{"compound": "Br2Cl4Rb2W", "space_group": "I4/mmm", "method": "r2SCAN+U+rVV10", "mean electron effective mass [electron masses]": 2.10}
{"compound": "Br2Cl2CrRb2", "space_group": "Cmce", "method": "r2SCAN+U+rVV10", "electrons per atom (filled shells, Rb 4p)": 6.0, "band centre from the valence band top (filled shells, Rb 4p) [eV]": -10.86, "electrons per atom (filled shells, Cr 3d)": 4.6, "band centre from the valence band top (filled shells, Cr 3d) [eV]": -2.07, "electrons per atom (filled shells, Br 4p)": 5.7, "band centre from the valence band top (filled shells, Br 4p) [eV]": -2.87}